First-principles data

r²SCAN run on ordered Hf₀.₇₅Zr₀.₂₅Al₂ (P3m1) (remark: metallic, and in good metals electrons carry most of the heat) finished: ratio of bulk modulus to shear modulus = 1.26, longitudinal sound velocity vL = 6.21 km s⁻¹, sound velocity vT (shear mode) = 3.86 km s⁻¹, mean sound speed = 4.25 km s⁻¹, Debye temperature TD = 490 K, lower limit of lattice thermal conductivity = 1.2 W/(m·K)
HSE06 run on post-aragonite barium carbonate finished: calculated minimum direct energy gap = 6.55 eV, bandgap calculated with spin–orbit coupling (SOC) = 6.47 eV
r²SCAN run on BaAuGe (P6₃/mmc) finished: formation energy = -0.7 eV atom⁻¹
r2SCAN with spin–orbit coupling run on Au(O2)F (C2221) finished: r2SCAN+SOC band gap = 0.93 eV
r2SCAN+rVV10 run on Rb₃La₂BiSe₆ (C2/m) finished: ⟨V_Bader⟩(Rb) = 28.9 Å3, ⟨V_Bader⟩(La) = 22.4 Å3, ⟨V_Bader⟩(Bi) = 24.5 Å3, ⟨V_Bader⟩(Se) = 39.9 Å3
r²SCAN run on BaScPt₂Zn (I-4m2) finished: number of electrons in occupied 5p states per Ba atom = 6.0, occupied Ba 5p band center relative to the Fermi level = -13.58 eV, number of electrons in occupied 3d states per Sc atom = 1.9, occupied Sc 3d band center relative to the Fermi level = -2.72 eV, number of electrons in occupied 5d states per Pt atom = 9.2, occupied Pt 5d band center relative to the Fermi level = -3.46 eV
r2SCAN shifted to the HSE06 gap run on CsRb₂BO₃ (Pmmn) finished: lowest photon energy with direct absorption coefficient α_dir ≥ 1 μm⁻¹ = 4.86 eV, calculated excess of the optical onset over the energy gap = 0.88 eV, lowest photon energy with direct absorption coefficient α_dir ≥ 10 μm⁻¹ = 5.52 eV, direct absorption coefficient at 589 nm = 0.00 per μm, maximum theoretical PV efficiency for a 0.5-micrometer-thick absorber (direct absorption only) = 0.0 %
r2SCAN+rVV10 run on K₃USb₂Se₆ (C2/m) finished: magnetization M = 0.0 Bohr magnetons per atom
r2SCAN+rVV10 run on NaTlB₂Cl₈ (R-3) finished: distance to the convex hull = 0.0 meV/atom, cohesive energy per atom = 3.58 eV atom⁻¹, ρ = 3.21 g/cm3, energy of formation including the spin-orbit interaction = -1.348 eV atom⁻¹
r2SCAN with spin–orbit coupling run on SnTe₂S₆ (C2/m) finished: r2SCAN+SOC band gap = 0.83 eV
HSE06 run on Li₂PbUBr₈ (P-1) finished: calculated VBM–CBM gap = 2.7 eV
r2SCAN shifted to the HSE06 gap run on MgGa₂HfO₆ (R3) finished: lowest photon energy with direct absorption coefficient α_dir ≥ 1 μm⁻¹ = 5.50 eV, calculated excess of the optical onset over the energy gap = 0.06 eV, lowest photon energy with direct absorption coefficient α_dir ≥ 10 μm⁻¹ = 6.08 eV, direct absorption coefficient at 589 nm = 0.00 per μm, maximum theoretical PV efficiency for a 0.5-micrometer-thick absorber (direct absorption only) = 0.0 %